Crystal	Space group	System	Functional	Remark	net spin moment [μB/atom]	expt.
Ba2NdNbO6	C2/m	-	DFT-PBE	-	0.3	-
cesium iron molybdenum oxide CsFeMo2O8	P-3m1, No. 164	-	WC	-	0.4	-
Co3Pd intermetallic	C2/m, No. 12	biaxial ε∥ = -0.75%, (001) plane	optB88-vdW	-	1.3	-
manganese mercury telluride Mn5HgTe6	P3m1, No. 156	-	DFT-PBE	-	2.1	-
RuCo intermetallic	R-3m, No. 166	-	DFT (r2SCAN)	-	1.2	-
strontium ruthenium tin oxide Sr2RuSnO6	P4/mmm, No. 123	-	DFT-PBE	-	0.2	-
MgNiO2	R-3m	-	DFT (LDA)	-	0.5	-
magnesium cobalt titanium oxide MgCoTi2O6	R3, No. 146	+2.4% strain applied along the [1-100] axis	RPBE	-	0.3	-
Co2Ge (dicobalt germanide)	Pnma, No. 62	-	DFT (r2SCAN)	-	0.6	-
cadmium zinc vanadium oxide CdZnV4O8	F-43m, No. 216	-	DFT (LDA)	-	0.1	-
CrGeTe3 (CGT)	-	2D slab	RPBE	-	0.6	-
rutile FeF2	P42/mnm	-	MS2	-	0.0	FeF2 (amorphous): saturation moment per atom = 1.3 μB (film, approximate; saturated at high field, below 21 K, magnetization)
VF2	P42/mnm	-0.5% biaxial strain in the (001) plane	WC+U	-	1.0	-
cadmium copper tin oxide CdCu3Sn2O8	Imm2, No. 44	-	DFT-PBEsol	-	0.1	-
Mn2SeTe	P2/m, No. 10	-	revTPSS	-	0.0	-
ScHfCo2 intermetallic	Pm-3m, No. 221	-	DFT-PBE	doubtful	0.3	-
MnFeCo3Pt3 intermetallic	Pmmm, No. 47	-	DFT-PBE	-	1.3	-
magnesium copper oxide MgCu5O6	Cm, No. 8	-	DFT-PBE	-	0.2	-
Pb2NiWO6 (lead nickel tungstate)	Fm-3m, No. 225	+1% strain applied along the [001] axis	hybrid DFT (HSE06)	-	0.2	-
Ba2FeNiO6	P4/mmm	-	DFT-PBEsol	-	0.5	-
Mn3Ga intermetallic	Pm-3n, No. 223	-	DFT-PBEsol	-	0.2	Mn3Ga (tetragonal D0_22, I4/mmm): saturation moment per atom = 0.25 μB (approximate value)
FeCoPd2 intermetallic	F-43m, No. 216	constrained to the FeCoNi2 lattice	DFT (r2SCAN)	-	1.3	-
potassium nickel oxide K2NiO2	I4/mmm, No. 139	biaxial ε∥ = -3%, (001) plane	PBE+U	-	0.4	-
Rb2LiFeF6	P-3m1	-	AM05	-	0.5	-
MoIn4 intermetallic	Immm, No. 71	-	DFT-PBEsol	-	0.2	-
L10 FeNi	P4/mmm, No. 123	-	DFT-PBE	-	1.6	Fe0.5Ni0.5 (alloy, Fm-3m): saturation moment per atom = 1.56 μB (single crystal, 300 K, disordered, volume magnetization)
RuCo5 intermetallic	C2/m, No. 12	(100) biaxial strain, ε∥ = -3%, ε⊥ = 0	DFT-PBEsol	-	1.0	-
lithium zirconium manganese oxide Li2ZrMn3O8	Cc, No. 9	-	PBE+U	-	0.0	-
PtReSe4	P3m1	at 4.5 GPa	r²SCAN+rVV10	-	0.2	-
SrMnFeF7	C2	-	PBE+U	-	0.0	-
hafnium vanadium titanium oxide HfVTi2O8	Cmm2, No. 35	biaxial ε∥ = +1%, (100) plane	LAK	-	0.1	-
Na2H4NiSe2O10	P-1	-	DFT-PBEsol	-	0.1	-